Calculated properties

| Formula | Case | Method | Remark | Result |
|---|---|---|---|---|
| a Si dangling bond (backed by three Si) near the interface of HfO2/SiO2 on Si(001) | 0.7 Å into the Si from interface 4, the lower (001) face of Si against SiO2 | TASK | one site in one model; the same calculation in HSE06 failed its lab check | effective U for charge state 0 0.95 eV |
| interstitial O in amorphous In-Ga-Zn oxide (In:Ga:Zn = 1:1:2) | at a site where it rests at charge 0 as a peroxide ion, with O bonded to Ga at 2.13 Å, Zn at 2.16 Å, In at 2.22 Å, and O bonded to Ga at 1.91 Å, Zn at 2.10 Å, Zn at 2.11 Å | HSE06 (relaxed in HSE06) | a learned potential made the glass; not checked against measurements, and a related check on crystals missed; one site in one model; includes a lasting rearrangement of the glass | effective correlation energy U_eff -0.57 eV |
| molecular O2 at an interstitial site in a-InGaZnO4 with a reduced density of 5.24 g/cm³ | at a site beside a void where it rests at charge 0 as a triplet O2 molecule, with O bonded to no metal, and O bonded to no metal | r²SCAN | a learned potential made the glass; not checked against measurements, and a related check on crystals missed; one site in one model | effective correlation energy U_eff -0.95 eV |
| an O vacancy near the interface of amorphous Hf0.5Zr0.5O2 on amorphous SiO2 | 2.7 Å into the amorphous Hf0.5Zr0.5O2 from interface 1, at a site bonded to 2 Hf + 1 Zr | r²SCAN | one site in one model; includes a wider rearrangement of the stack; not converged with the cell's size; a lower structure may be missing; the same calculation in HSE06 missed its lab check | effective U for charge state +1 -0.27 eV |
| an O vacancy near the interface of amorphous Al2O3 on amorphous InGaZnO4 | 0.4 Å into the amorphous Al2O3 from interface 2, at a site bonded to 2 Al + 2 In | HISS | one site in one model; includes a wider rearrangement of the stack; not converged with the cell's size; an unsure charge correction; a lower structure may be missing; the same calculation in HSE06 missed its lab check | effective U for charge state +1 -1.65 eV |
| N-vacancy defect near the interface between Si3N4 and Si(111) | 4.2 Å into the amorphous Si3N4 from interface 2, at a site bonded to 3 Si | HSE06 | one site in one model; includes a wider rearrangement of the stack; not converged with the cell's size; this method missed its lab check | effective U for charge state 0 0.92 eV |
| N_O in amorphous In-Ga oxide (In:Ga = 3:1) | mean over sites | r²SCAN | a learned potential made the glass; not checked against measurements, and a related check on crystals missed; a single hole may be bound too weakly | effective correlation energy U_eff -0.08 eV |
| a Ga dangling bond (backed by three As) near the interface of HfO2 on GaAs(110) | 0.9 Å into the GaAs from interface 1, the upper (110) face of GaAs against HfO2 | HISS | one site in one model; the same calculation in HSE06 failed its lab check on Si and SiC | effective U for charge state 0 0.14 eV |